DFT results

Crystal & Symmetry & Case & Method & Strain normal to the (0001) plane [%] \\
\hline
Hg3SO6 & P3121, no. 152 & +1.2% biaxial strain parallel to (0001) & r²SCAN+D3(BJ) & -1.472 \\
ordered Ge0.75Si0.25O2 & R-3, no. 148 & -1.2% biaxial strain parallel to (0001) & GGA-PBEsol & 0.709 \\
Mg7Ti & P-6m2, no. 187 & -0.75% biaxial strain parallel to (0001) & GGA-PBE & 0.310 \\
wurtzite gallium(III) arsenide & - & -2.4% biaxial strain parallel to (0001) & GGA-PBE & 0.867 \\
Mg2AsCl & P3m1, no. 156 & +2.4% biaxial strain parallel to (0001) & GGA-PBEsol & -1.246 \\
AgAu3O2 & R-3m, no. 166 & -1.5% biaxial strain parallel to (0001) & GGA-PBEsol & 2.322 \\
GeSb2Se2Te2 & R3m, no. 160 & +0.8% biaxial strain parallel to (0001) & rev-vdW-DF2 & -0.893 \\
lanthanum lutetium oxide & P3m1, no. 156 & +2% biaxial strain parallel to (0001) & GGA-PBEsol & -2.341 \\
Ti4WC5 & R-3m & +1.6% biaxial strain in the (0001) plane & GGA-PBE & -0.929 \\
low quartz (silicon dioxide) & - & +1.2% biaxial strain parallel to (0001) & GGA-PBE & -0.259 \\
SiGe & P3m1 & -0.75% biaxial strain in the (0001) plane & GGA-PBEsol & 0.318 \\
Mo3VTe8 & P-6m2, no. 187 & +1.5% biaxial strain parallel to (0001) & rev-vdW-DF2 & -1.173 \\
α-NaAlO2 & R-3m & -1.2% biaxial strain in the (0001) plane & GGA-PBE & 0.364 \\
ordered Sn0.25Si0.25Ge0.5 & R3m, no. 160 & -3% biaxial strain parallel to (0001) & GGA-PBEsol & 1.594 \\
Mn3IrAl3Sn & P-6m2, no. 187 & -0.8% biaxial strain parallel to (0001) & GGA-PBE & 0.516 \\
PbCdSeTe & R3m, no. 160 & -1% biaxial strain parallel to (0001) & GGA-PBE & 1.079 \\
TaNb3Co8 & R3m & -1.5% biaxial strain in the (0001) plane & GGA-PBEsol & 1.099 \\
WC-type molybdenum phosphide & - & -2.25% biaxial strain parallel to (0001) & GGA-PBE & 1.465 \\
bismuth(III) telluride & R-3m, no. 166 & +0.75% biaxial strain parallel to (0001) & PBE+D3(BJ) & -0.813 \\
GeBi2I2 & R-3m, no. 166 & -1.2% biaxial strain parallel to (0001) & PBE+D3(BJ) & 0.954 \\
Ta2NbN3 & P-6 & -0.5% biaxial strain in the (0001) plane & GGA-PBEsol & 0.238 \\
trigonal GST-147 & - & +2.4% biaxial strain parallel to (0001) & r²SCAN+rVV10 & -2.691 \\
Ge3C & P3m1, no. 156 & +1.6% biaxial strain parallel to (0001) & GGA-PBE & -0.530 \\
4H-ZnS & P63mc & +0.5% biaxial strain in the (0001) plane & DFT-LDA & -0.326 \\